{"compound": "Mg2BiSbO6", "space_group": "R-3", "method": "r2SCAN+D3(BJ)", "remark": "without LO-TO splitting", "highest Γ-point phonon frequency [cm⁻¹]": 672}
{"compound": "Y₂Pd₂O₅", "space_group": "P4₂/m", "method": "DFT-PBEsol", "incompressibility [GPa]": 159}
{"compound": "SrV₂PdSe₈", "space_group": "P-3", "method": "LC-ωPBE", "calculated bandgap [eV]": 4.85}
{"compound": "TaNb₃Mo₂C₃", "space_group": "P3m1", "method": "PET-MAD-S 1.6 (machine-learned potential)", "remark": "without LO-TO splitting", "highest Γ-point phonon frequency [cm⁻¹]": 598}
{"compound": "TaPd₃", "space_group": "Pmmn", "system": "on the lattice of TaNi3", "method": "DFT-PBEsol", "electronic density of states near the Fermi level (within about 0.2 eV) [states/eV per atom]": 0.416}
{"compound": "HfPt₂Ga", "space_group": "P6₃/mmc", "system": "on the lattice of TiPt2Ga", "method": "DFT-HSE06", "remark": "without LO-TO splitting", "highest Γ-point phonon frequency [cm⁻¹]": 254}
{"compound": "BeO", "space_group": "P4₂/mnm", "system": "-2% uniaxial strain along [110]", "method": "MN15", "calculated lowest direct bandgap [eV]": 10.80, "elastic strain energy [meV/atom]": 3.152, "tension-positive uniaxial stress [GPa]": -6.714, "lab value": "unstrained BeO (P63mc): band gap = 10.6 eV"}
{"compound": "MoSeTe", "space_group": "P-3m1", "method": "r2SCAN+rVV10", "electronic density of states near the Fermi level (within about 0.2 eV) [states/eV per atom]": 0.400}
{"compound": "Ba₂Sc₂Ag₂S₄TeSe", "space_group": "Amm2", "method": "GW (G₀W₀@HSE06)", "calculated bandgap [eV]": 1.91}
{"compound": "TiCoCuGa", "space_group": "F-43m", "system": "at 4 GPa", "method": "DFT-HSE06", "electronic density of states near the Fermi level (within about 0.2 eV) [states/eV per atom]": 0.676, "mean Fermi velocity ⟨vF⟩ [10⁵ m/s]": 3.380}
{"compound": "Zr₂CuZn₆", "space_group": "P6/mmm", "method": "SG4", "calculated bandgap [eV]": 0.00}
{"compound": "Ga2SbSe", "space_group": "P4/mmm", "method": "DFT-r2SCAN", "remark": "without LO-TO splitting", "highest Γ-point phonon frequency [cm⁻¹]": 191}